Calculated properties

Within r2SCAN with half a core hole, an O atom (neighbours Ga at 1.89 Å (which has 4 O), Zn at 1.95 Å (4 O), In at 2.30 Å (6 O), In at 2.50 Å (5 O); 3.98 Å from the defect) at an O vacancy (charge +2; the missing O was bonded to 3 In and 1 Zn; nearest metals In at 2.1 Å, Zn at 2.2 Å, In at 2.4 Å, In at 2.9 Å and Ga at 3.0 Å) in amorphous InGaZnO₄ (broadened by 1 eV, energy scale aligned to the experimental peak of ZnO) (remark: not checked against measurements; a learned potential made the glass) is found to have an O K-edge XAS peak cross-section (1st of 3 peaks) of 1.14 Mb, a peak absorption cross section at the oxygen K edge (2nd peak out of 3) of 0.90 Mb and an oxygen K-edge X-ray absorption cross section at peak 3 of 3 of 0.79 Mb.